{"formula": "tetragonal AgCu2Al4 (100)", "sg": "#107", "case": "t_film = 6.9 Å", "xc": "HSE06", "remark": "doubtful: it includes the strain energy of another functional's geometry", "γ_surf [J/m^2]": 1.07}
{"formula": "trigonal Cs2TaBr6 (0001)", "sg": "#164", "case": "t_film = 18.8 Å", "xc": "MS0", "N(E) within ~0.2 eV of EF [states/eV per atom]": 1.238}